* Sc-substituted GaP (F-43m, 3.12% Sc occupancy on the Ga site, 7.7×10²⁰ cm⁻³), periodic neutral impurities, r2SCAN lattice of the undoped host, spin-orbit coupling neglected: TASK on r2SCAN geometries (remark: not checked against measurements) shift of the valence band edge on doping (aligned at the host's cores) -0.065 eV, spectral weight kept by the valence band edge 97 %, share of the valence band edge on Sc 3.1 %, shift of the conduction band edge on doping (aligned at the host's cores) -0.175 eV, spectral weight kept by the conduction band edge 58 %, share of the conduction band edge on Sc 36 %
* P-4m2 phase of InAlP₂ with tin substituted for 6.25% of its aluminum atoms (6.8×10²⁰ dopants per cm³), chemically ordered alloy, periodic neutral impurities, r2SCAN lattice of the undoped host, spin-orbit coupling neglected: DFT-r2SCAN (remark: not checked against measurements; its carriers are neither clearly free nor bound) shift of the valence band edge on doping (aligned at the host's cores) -0.024 eV, spectral weight kept by the valence band edge 99 %, share of the valence band edge on Sn 0.5 %, spin splitting of the valence band edge (minority minus majority) 0.015 eV, shift of the conduction band edge on doping (aligned at the host's cores) -0.031 eV, spectral weight kept by the conduction band edge 99 %
* rhombohedral InGaZnO₄ (R3m) with V substituting for 11.1% of the Ga (1.4×10²¹ dopants per cm³), Ga and Zn ordered into separate layers, periodic C_1h impurity centers in the neutral charge state, lattice vectors from r2SCAN before doping, SOC off: HSE06 on r2SCAN geometries (remark: not checked against measurements; another form is close in energy, and other methods may prefer it) shift of the valence band edge on doping (aligned at the host's cores) 0.031 eV, spectral weight kept by the valence band edge 94 %, share of the valence band edge on V 1.0 %, spin splitting of the valence band edge (minority minus majority) 0.037 eV, shift of the conduction band edge on doping (aligned at the host's cores) 0.113 eV, spectral weight kept by the conduction band edge 98 %
* Si_Sn-doped Zn₂SnO₄ (P₄₁₂₂) at 12.5% site fraction, 1.5×10²¹ Si/cm³, periodic neutral impurities, r2SCAN lattice of the undoped host, spin-orbit coupling neglected: DFT-r2SCAN (remark: not checked against measurements) shift of the valence band edge on doping (aligned at the host's cores) 0.028 eV, spectral weight kept by the valence band edge 95 %, share of the valence band edge on Si 0.0 %, shift of the conduction band edge on doping (aligned at the host's cores) 0.027 eV, spectral weight kept by the conduction band edge 99 %, share of the conduction band edge on Si 1.3 %
* P63mc phase of GaN incorporating 1.2×10²¹ Ti atoms per cm³ in place of 2.78% of its Ga atoms, neutral dopants in periodic images, cell of undoped host at r2SCAN, C_s, no SOC: DFT-r2SCAN (remark: not checked against measurements; another form is close in energy, and other methods may prefer it; dopant states pin the Fermi level, so the carrier count is an estimate) shift of the valence band edge on doping (aligned at the host's cores) -0.061 eV, spectral weight kept by the valence band edge 94 %, share of the valence band edge on Ti 0.6 %, spin splitting of the valence band edge (minority minus majority) 0.003 eV, shift of the conduction band edge on doping (aligned at the host's cores) 0.050 eV, spectral weight kept by the conduction band edge 98 %
* InAlP2 (P-4m2) with S on 3.12% of the P sites (6.8×10²⁰ cm⁻³), ordered alloy, periodic array of neutral dopants, at the undoped r2SCAN lattice, no spin-orbit coupling: HSE06 on r2SCAN geometries (remark: not checked against measurements) shift of the valence band edge on doping (aligned at the host's cores) -0.059 eV, spectral weight kept by the valence band edge 98 %, share of the valence band edge on S 1.1 %, shift of the conduction band edge on doping (aligned at the host's cores) -0.072 eV, spectral weight kept by the conduction band edge 92 %, share of the conduction band edge on S 2.9 %
* Te-substituted InSb (F-43m, 1.56% Te occupancy on the Sb site, 2.3×10²⁰ cm⁻³), non-SOC calculation, ordered array of charge-neutral dopants, undoped r2SCAN+rVV10 cell parameters: TASK on r2SCAN geometries (remark: not checked against measurements) shift of the valence band edge on doping (aligned at the host's cores) -0.031 eV, spectral weight kept by the valence band edge 99 %, share of the valence band edge on Te 0.6 %, shift of the conduction band edge on doping (aligned at the host's cores) -0.039 eV, spectral weight kept by the conduction band edge 99 %, share of the conduction band edge on Te 0.7 %
* hexagonal wurtzite CdS (P6₃mc) containing 2.8×10²⁰ Br per cm³ on S sites, 1.39% of them, non-SOC calculation, ordered array of charge-neutral dopants, undoped r2SCAN+rVV10 cell parameters: DFT-r2SCAN (remark: not checked against measurements) shift of the valence band edge on doping (aligned at the host's cores) -0.018 eV, spectral weight kept by the valence band edge 98 %, share of the valence band edge on Br 0.1 %, shift of the conduction band edge on doping (aligned at the host's cores) -0.028 eV, spectral weight kept by the conduction band edge 99 %, share of the conduction band edge on Br 0.4 %